Computed values

[r2SCANh] Li2FeO3 (space group C2/m): E_form = -1.90 eV per atom
[r2SCAN+U] AlCo2InO6 (space group #62), without spin polarization: average volume per atom = 9.3 Å³ per atom
[r2SCAN] BaMnS5Sc2 (space group #55): calculated direct band gap = 1.55 eV
[r2SCAN] BaMn3S4 (space group #122): total magnetic moment per atom = 0.62 μ_B/atom